Computed values

compound; space group; system; theory; remark; result
antifluorite dicalcium germanide; -; point defect Ca_i[0], 48-atom cell; HSE; -; "total spin magnetic moment of the cell 2 Bohr magnetons; maximum spin magnetic moment on a single atom 0.039 Bohr magnetons"
Ge4Te3Se; -; point defect Sb_Te (site 2 of 2) in a sheet, 16.7% Sb; PW91; doubtful; "total spin magnetic moment of the cell 0.019 Bohr magnetons; maximum spin magnetic moment on a single atom 0.006 Bohr magnetons"
theta-alumina; -; point defect V_Al[0] (6-fold site), 30-atom cell; DFT-LDA; -; "total spin magnetic moment of the cell 3 Bohr magnetons; maximum spin magnetic moment on a single atom 0.514 Bohr magnetons"
orthorhombic HfZr3O8; Amm2; point defect Li_i[0], 24-atom cell; GGA-PBEsol; -; "total spin magnetic moment of the cell 0.968 Bohr magnetons; maximum spin magnetic moment on a single atom 0.135 Bohr magnetons"
GeSi5N8; I-4; Sb substituting for Si (site 2 of 2), 1 in 10; RPBE; -; "total spin magnetic moment of the cell 0.943 Bohr magnetons; maximum spin magnetic moment on a single atom 0.181 Bohr magnetons"
β-silicon nitride; -; point defect V_N[0] (site 1 of 2), 28-atom cell; GGA-PBE; doubtful; total spin magnetic moment of the cell 1 Bohr magnetons
2H-tungsten diselenide; -; vanadium incorporated on the W sublattice, under -0.5% of biaxial strain in the (0001) plane, 25% V; r²SCAN; -; "total spin magnetic moment of the cell 0.968 Bohr magnetons; maximum spin magnetic moment on a single atom 1.070 Bohr magnetons"
W3MoS2Se6; Pm; Bi substituting for Se (site 5 of 6), 1 in 12; GGA-PBE; doubtful: the moment doesn't fit the electron count, so bands are partly filled on this k-mesh; "total spin magnetic moment of the cell 0.750 Bohr magnetons; maximum spin magnetic moment on a single atom 0.188 Bohr magnetons"